Crystal  Case  Method  Remark  Result
gaseous Al(EtCp)  name: (ethylcyclopentadienyl)aluminium  r2SCAN-D4//ωB97X-D3(BJ)  not checked against measurements  vertical ionization energy 7.50 eV; adiabatic ionization energy 7.15 eV
gaseous IrO(OH)2⁻  anion of: dihydroxooxoiridium  ωB97M-V//ωB97X-D3(BJ)  a ground state's spin is unsure  ground-state spin multiplicity 1
surface reaction AlH₂Cl_ads → AlHCl_ads + H_ads on single-crystal Cu(111)  -  harmonic transition-state theory on optB88-vdW//rev-vdW-DF2  the same calculation in rev-vdW-DF2 missed its lab check on barriers  log10 of the forward rate constant in s⁻¹ (200 °C) 12.6; log10 of the forward rate constant in s⁻¹ (300 °C) 12.6; log10 of the forward rate constant in s⁻¹ (400 °C) 12.7; log10 of the backward rate constant in s⁻¹ (300 °C, per site at unit coverages) 11.7; log10 of the reaction probability per collision from the gas (300 °C) 0.0
an extra Mo atom in amorphous Zn2SiO4  charge +3, mean over cells  PBEsol on r2SCAN geometries  not checked against measurements; a learned potential made the glass; a saddle is unconfirmed  barrier to migrate 10 Å from its lowest site 3.77 eV
NH₂- and NH-terminated a-Si₃N₄ (rearranged structure)  one impact of a neutral 15 eV Ar atom, incident along the normal, aimed at a point 0.1 Å from the middle of the widest gap between the top atoms, on a line that passes 1.87 Å from H 2.1 Å below the top and 0.54 Å from N 3.1 Å below the top, slab at 0 K, depths below the host's highest atom, negative above it  r2SCAN molecular dynamics  the total energy wasn't well conserved; one trajectory, not a mean; a learned potential made the glass  gain in potential energy (at 378.2 fs) 2.49 eV
gas-phase reaction Ta(OH)₃⁻ → Ta(OH)₂⁻ + OH  -  ωB97M-V//ωB97X-D3(BJ)  not checked against measurements; the ion is at best metastable  dissociation energy at 0 K 4.75 eV
Si(100)-2×1 saturated with coadsorbed NH₂ and H (one pair per dimer, all NH₂ on one side of the row)  reaction N-H* + GaMe3 → N-GaMe2* + CH4 (first ligand exchange), cell area 1.18 nm²  transition-state theory on HSE06-D3(BJ)//r2SCAN+rVV10 with a ωB97M-V cluster correction  r2SCAN+rVV10 missed its lab check on barriers  log10 of the rate constant of crossing the barrier in s⁻¹ (from the adsorbed state, 300 °C) 2.4; log10 of the rate constant of crossing the barrier in s⁻¹ (from the adsorbed state, 400 °C) 4.2
amorphous mixed oxide of indium, gallium and zinc in the atomic proportions 2:1:2  Zn atom (bonded to 4 O; 3.13 Å from the defect) at an O vacancy (charge +2; the missing O was bonded to 3 In; nearest metals In at 2.2 Å, In at 2.9 Å, In at 3.0 Å, Zn at 3.1 Å and Ga at 3.6 Å)  DFT (r2SCAN)  such values missed their lab check; a learned potential made the glass  quadrupole coupling C_Q of ⁶⁷Zn -39.7 MHz; field-gradient asymmetry η 0.54